DFT-PBEsol gives a sheet of WMoS4 a CBM depth below vacuum of 4.05 eV.
DFT (r2SCAN) gives a sheet of WSeTe (+2.25% uniaxial strain along a shortest lattice vector) (remark: doubtful) a CBM depth below vacuum of 4.22 eV.
hybrid DFT (HSE06) gives a sheet of SnGeSSe$_{3}$ (remark: doubtful) a CBM depth below vacuum of 5.37 eV.
DFT (r2SCAN) predicts that a sheet of InTe (at the lattice parameters of InSe) has a CBM depth below vacuum of 3.72 eV.
DFT-PBE predicts that a sheet of SnGeSe$_{4}$ (ε$_{biax}$ = -2.4% in plane) has a CBM depth below vacuum of 5.41 eV.
HSE06@PBE gives a sheet of TaNbSe$_{2}$S$_{2}$I$_{4}$ (uniaxial strain ε$_{yy}$ = +1.5%, y in-plane and ⊥ shortest lattice vector) a CBM depth below vacuum of 3.22 eV.
PBEsol+D3(BJ) gives a sheet of InS (uniaxial strain ε$_{yy}$ = -1.6%, y in-plane and ⊥ shortest lattice vector) a CBM depth below vacuum of 4.55 eV.
DFT-PBEsol gives a sheet of Sb$_{2}$SeTe$_{2}$ (+3% uniaxial strain along the shortest lattice vector, other dimensions fixed) a CBM depth below vacuum of 4.56 eV.
DFT (LDA) gives a sheet of Mo$_{3}$WS$_{8}$ (ε$_{biax}$ = +0.8% in plane) a CBM depth below vacuum of 4.39 eV.
DFT (LDA) gives a sheet of ScSbSeSTe (ε$_{biax}$ = -1% in plane) (remark: doubtful) a CBM depth below vacuum of 4.96 eV.
DFT (LDA) predicts that a sheet of SnS2 (+3% biaxial strain in its plane) has a CBM depth below vacuum of 5.55 eV.
WC predicts that a sheet of NiClI (remark: doubtful) has a CBM depth below vacuum of 4.75 eV.
hybrid DFT (HSE06) gives a sheet of Sn2SiGeSe8 (+1.2% biaxial strain in its plane) a CBM depth below vacuum of 5.63 eV.
HSE03 gives a sheet of SnSSe (on the lattice of TiSSe) (remark: doubtful) a CBM depth below vacuum of 4.35 eV.
DFT (r2SCAN) predicts that a sheet of Ge$_{2}$SbScSe$_{5}$ (ε$_{biax}$ = -2% in plane) (remark: doubtful) has a CBM depth below vacuum of 3.81 eV.
DFT-PBE gives a sheet of VSSe (+1% biaxial strain in its plane) (remark: doubtful) a CBM depth below vacuum of 5.76 eV.